Calculated properties

According to hybrid DFT (HSE06), TaNbV2O10 in Pm has a calculated band gap of 3.10 eV. At the PBE0@PBE level, a sheet of Sb2Ge3O9 (+0.5% uniaxial strain in its plane, at right angles to a shortest lattice vector) shows a calculated band gap of 6.33 eV.